vitreous Al2O3, reaction Al-O + CH3OH → Al-OCH3 + H-O of one molecule with one Al-O bond, TS, one site selected for low ETS: d(Al–O) = 2.08 Å, CN(attacked Al) = 5 O, CN(leaving O) = 3 Al, angles to the bond 88° and 125°; r²SCAN+rVV10 (remark: a learned potential made the glass; other bonds change too; the attacked bond doesn't fully break; a higher saddle may lie on the way); Al–O distance for the scissile bond (attacked to departing atom): 2.55 Å; internuclear distance r between the attacked aluminum and the oxygen of the attacking molecule: 2.02 Å; distance of the transferred hydrogen atom from the molecule's oxygen atom: 1.22 Å; distance between the leaving O and the transferred H: 1.19 Å
vitreous Zr2Al2O7, reaction Al-O + H2O → Al-OH + H-O of one molecule with one Al-O bond, at one 1.79 Å bond picked for a low product, with the attacked Al bonded to 4 O, and the leaving O to 2 Al and 1 Zr at angles of 112° and 135° to the bond, in the product; r²SCAN+rVV10 (remark: a learned potential made the glass; other bonds change too; the molecule falls apart with no barrier; the attacked bond doesn't fully break); Al–O distance for the scissile bond (attacked to departing atom): 1.87 Å; internuclear distance r between the attacked aluminum and the oxygen of the attacking molecule: 1.96 Å; distance of the transferred hydrogen atom from the molecule's oxygen atom: 3.37 Å; distance between the leaving O and the transferred H: 0.98 Å
vitreous HfAl2O5, reaction Al-O + HF → Al-F + H-O of one molecule with one Al-O bond, at the product geometry, for one 1.82 Å bond chosen as representative, which had 5 O around the attacked Al and 3 Al around the leaving O, at 98° and 132° to the bond; r²SCAN+rVV10 (remark: a learned potential made the glass; other bonds change too; the molecule splits at another bond first; the attacked bond doesn't fully break); Al–O distance for the scissile bond (attacked to departing atom): 2.00 Å; internuclear distance r between the attacked aluminum and the fluorine of the attacking molecule: 1.79 Å; distance of the transferred hydrogen atom from the molecule's fluorine atom: 2.90 Å; distance between the leaving O and the transferred H: 0.98 Å